At the rev-vdW-DF2 level, the band of the Si-Si stretch of SiH3 bonded to Si (mixed with the motion of the slab's own bonds; one mode per cell) at the reacting site after the step SiH4(g) → SiH3* + H* (at an adatom and the nearest rest atom (bare Si and bare Si)) on clean Si(111)-2×2 with adatoms (cell covering 1.5 square nanometres) (remark: the product may have lower forms) shows an ω_harm of 443 cm^-1.

At the rev-vdW-DF2 level, an ordered monolayer of the thiol C18H38S (R-SH → RS* + ½ H2, R = octadecyl) on bare Cu(111) surface (areal density 4.55 nm⁻², 1-molecule supercell) (remark: not checked against measurements; without the metal adatoms that real thiolates bind) shows a grafting energy per molecule from the vapour onto the ungrafted surface (favourable when negative) of -2.57 eV and a ΔE_rxn per unit area (vs uncoated surface + gas, negative if exothermic) of -11.7 eV/nm².

At the HSE06 + transition-state theory with a kT/h prefactor level, a Ge dangling bond (backed by two Ge and one O) near the interface of Al2O3 on Ge(001) (0.9 Å into the Ge from interface 1, the upper (001) face of Ge against Al2O3, total charge +1, reaction: Ge-H + H on an anion → bare Ge + H2) (remark: one path at one site in one model; the bonds that change differ from those named; not checked against measurements) shows a base-10 logarithm of the zero-point-corrected forward rate in s⁻¹ at 125 °C of -8.0 and a base-10 logarithm of the zero-point-corrected forward rate in s⁻¹ at 400 °C of 0.8.

According to r2SCAN with a full core hole, an O atom (neighbours Ga at 1.85 Å (which has 5 O), Ga at 1.85 Å (5 O), Ga at 1.96 Å (5 O)) in amorphous Ga₂O₃ (sample 2, generated by quenching, no defect introduced, smeared by 1 eV, energy axis anchored to the peak position measured for ZnO) (remark: not checked against measurements; a learned potential made the glass) has an O K-edge absorption intensity at the top of peak 1 of 3 (as a cross section) of 1.06 Mb, an O K-edge absorption cross section at the 2nd of 3 peaks of 0.79 Mb and an O K-edge absorption cross section at the 3rd of 3 peaks of 0.49 Mb.

According to r2SCAN+rVV10, a free-standing (010) slab of monoclinic (P21/c) HfO₂ with 6 cation layers (HCl uptake: 2 per 26 Å² per face) (remark: not checked against measurements) has an average cation Bader charge in cation layer 1 from the surface (averaged over both surfaces) of 2.61 e, an average cation Bader charge in cation layer 2 from the surface (averaged over both surfaces) of 2.65 e and an average cation Bader charge in cation layer 3 from the surface (averaged over both surfaces) of 2.65 e.

According to LC-ωPBE-D3(BJ)/SMD//B3LYP-D4, OH⁻-induced splitting of Si(OH)₃-NHCH₃ (SiCN model cluster) at its Si–N bond under aqueous conditions (plus 3 explicit H2O, etchant conc. 1 M, proceeding associatively) (remark: this method missed its lab check; the change with temperature is unreliable; ωB97M-V's Si-N barriers are far below those from measured etch rates) has a log10 of the reaction rate per bond in 1/s from the Eyring equation at 80 °C with 1 M etchant of 3.9.

According to r2SCAN+rVV10, the reaction HBpin → B(pin)* + H* (HBpin = pinacolborane) on OH-terminated amorphous Al₂O₃ (7.2 OH nm⁻²) (cell footprint 1.11 nm²) (remark: one patch of a glass that a learned potential made; the slab has a lower form) has a d_TS(B–O) of the bond formed in the reaction of 1.42 Å, a d_TS(H–Al) of the bond formed in the reaction of 1.61 Å, a B–H separation at the saddle point for the bond that breaks of 2.03 Å and a lower bound for the imaginary normal-mode frequency of the first-order saddle point of 106 cm^-1.

At the HISS level, a dangling bond of Ge3≡Ge• type near the Ge(001)/GeO₂ interface (1.5 Å into the Ge from interface 2, total charge 0, reaction: Ge• + H2 → Ge-H + H) (remark: one path at one site in one model; the released atom ends up bonded, not free; not checked against measurements) shows an E_IS relative to neutral DB + H₂(g) of 0.30 eV and a reaction energy referenced to isolated reactants, with the products fully separated of 1.58 eV.

According to scalar-relativistic MP2, the isolated neutral Kr–Ir diatomic system (lowest-lying state found, measured from the free-atom dissociation limit) (remark: not checked against measurements; lacks spin-orbit coupling, which matters here) has a V(r = 1.1 Å) of 142.4 eV, a V(r = 1.2 Å) of 90.05 eV, a V(r = 1.3 Å) of 57.35 eV, a V(r = 1.4 Å) of 36.59 eV, a V(r = 1.5 Å) of 23.28 eV and a V(r = 1.6 Å) of 14.73 eV.

According to r2SCAN meta-GGA, an O atom (bonded to 2 In, 1 Ga and 1 Zn; 2.39 Å from the defect) at an O vacancy holding one H (charge +1; as H on metal; the missing O was bonded to 1 In and 2 Ga; nearest metals Ga at 1.8 Å, Ga at 2.0 Å, In at 2.5 Å, In at 3.2 Å and Zn at 3.2 Å) in InGaZnO₄ quenched into the amorphous state at 270 K ps⁻¹ (remark: such values missed their lab check; a learned potential made the glass; includes a lasting rearrangement of the glass) has a ¹⁷O C_Q of 3.17 MHz and a quadrupolar asymmetry parameter η_Q of 0.10.

At the HSE06-D3(BJ)//r2SCAN+rVV10 level, the reaction O-H* + O-Si(OEt)3* → (O)2Si(OEt)2* + EtOH (later ligand exchange; following O-H* + Si(OEt)4 → O-Si(OEt)3* + EtOH; the grafted Si is bonded to one O of the surface) on amorphous SiO2 with 4.1 OH per nm² (1.45 nm² cell) (remark: not checked against measurements; one patch of a glass that a learned potential made) shows an energy change of reaction, final state = separated products of 1.06 eV, an energy of reaction to the separated products, best of the sites examined of 0.79 eV, a ΔE(ads. products), pre-desorption reaction energy of 0.65 eV and a desorption energy of the volatile product of 0.41 eV.

According to r2SCAN meta-GGA, a Mn_Al substitutional defect at the Σ5 (310)[001] symmetric tilt GB in CuAl₂ (θ) (site of lowest segregation energy, one solute atom per 0.91 nm²) has a shortest Mn-Al distance from the solute of 2.65 Å, a shortest Mn-Cu distance from the solute of 2.92 Å, a Bader charge of the Mn solute of 0.24 e, a Hirshfeld magnetic moment of the Mn solute of 3.81 μB and a volume of the Voronoi polyhedron around the Mn solute of 17.1 Å3.

At the r2SCAN meta-GGA level, the (55-1)/(117)[1-10] asymmetric tilt CSL boundary (Σ = 3) in B1-phase MgO (remark: not checked against measurements) shows a work of separation of 1.97 J m⁻².

According to ωB97M-V/SMD//B3LYP-D4 with no outer waters, the aqueous conversion of [Pb(C6H4N3)(H2O)5]⁺ (roughly pentagonal pyramidal, singlet, ligand bound by 1 ring N) to [Pb(C6H4N3)(H2O)3]⁺ (seesaw, singlet, ligand bound by 1 ring N) (balanced by liquid water; ligand, in any protonation state: benzotriazole) (remark: not checked against measurements) has a standard Gibbs free energy change at 25 °C of -14.1 kJ/mol.

According to PBEsol (partly with r2SCAN force constants) + T-matrix and Boltzmann transport, P on In's site in zinc-blende InAs (F-43m) (charge +2, no free-carrier scattering, 1e20 defects/cm³) (remark: the same calculation in r2SCAN missed its lab check on dopants that give free carriers; the defect's scattering is probably a little low; the host's gap nearly or wholly closes in this functional) has an average phonon-defect scattering rate at 0.5 THz of 0.057 ns⁻¹, an average phonon-defect scattering rate at 1 THz of 3.0 ns⁻¹, an average phonon-defect scattering rate at 1.5 THz of 63 ns⁻¹ and an average phonon-defect scattering rate at 2 THz of 81 ns⁻¹.

According to rev-vdW-DF2, a single Sb-for-Zr substitution 4.3 Å under the terminating Si plane of ZrSi₂(021) (axes c < a < b) (remark: this method missed its lab check on pure metals) has a substitution energy of Sb for Zr (Sb referenced to gas-phase SbH₃ minus 3/2 H₂, Zr to solid Zr) of 3.60 eV.